{"formula": "HfZrGe2O8", "sg": "I-4", "case": "V_{O}⁰ (site 1 of 2), 24-atom cell, from the pure elements", "xc": "PBEsol", "remark": "doubtful: it includes the strain energy of another functional's geometry", "formation energy [eV]": 3.93}
{"formula": "Hf3Ti3Mo2N4", "sg": "C2", "xc": "rSCAN", "remark": "doubtful: it includes the strain energy of another functional's geometry", "energy of mixing from Ti3MoN2 and Hf3MoN2 in the Imm2 structure [meV/atom]": 7.613}